We ran r2SCAN+SOC on the (001) surface of Ti2TaW2Mo4 [C2/m] (6.7 Å film) and found that its near-Fermi-level density of states (DOS, window half-width ≈ 0.2 eV) is 1.043 states/eV per atom. We ran r²SCAN on Ag4SiGeTe6 [Cm] and found that its formation energy per atom is -0.10 eV per atom. When trigonal SrPtPdO6 [P312] is calculated with GGA-PBEsol, the near-Fermi-level density of states (DOS, window half-width ≈ 0.2 eV) is 1.098 states/eV per atom, the arithmetic mean of the Voigt and Reuss shear moduli is 35.30 GPa, the polycrystalline Young's modulus (Hill) is 94.40 GPa, the second-order elastic constant C11 is 188.4 GPa, the second-order elastic constant C12 is 110.7 GPa and the second-order elastic constant C13 is 65.15 GPa. When tetragonal Mg3Hg2Se5 [I-4m2] is calculated with GGA-PBEsol, the lowest Γ-point phonon frequency excluding acoustic modes (imaginary reported as negative) is 19.84 cm^-1.